{"formula": "monoclinic Ag2 S2 Se1 Te1", "sg": "Cc, monoclinic", "case": "neutral Ag monovacancy (V_{Ag}) (next to 3 S and 1 Se), supercell of 48 atoms", "xc": "DFT-r2SCAN", "calculated max. energy gap near EF [eV]": 1.506, "calculated energy gap between occupied and unoccupied states [eV]": 0.000}
{"formula": "tetragonal Au2 Sn1", "sg": "I4/mmm, tetragonal", "case": "(100) facet, 13.0 Å thick layer", "xc": "DFT-PBEsol", "E_surf [J/m²]": 0.9}
{"formula": "triclinic Ag4 Hg2 S7 Se1 Sn2", "sg": "P1, triclinic", "xc": "DFT-r2SCAN", "directionally averaged hole effective mass (harmonic mean) [m₀]": 0.212, "ΔH_mix relative to Ag2HgSnSe4 (Pmn21) and Ag2HgSnS4 (Pmn21) [meV/atom]": -0.493}
{"formula": "MgCdZn4S2Se4", "sg": "P1", "xc": "DFT-HSE06", "crystallographic density Dx [g/cm3]": 4.601, "mean NN distance [Å]": 2.421, "cell parameter a [Å]": 7.005, "unit-cell parameter b [Å]": 7.005, "length of lattice vector c [Å]": 7.011, "average distance from Mg to its 4 nearest neighbors [Å]": 2.537}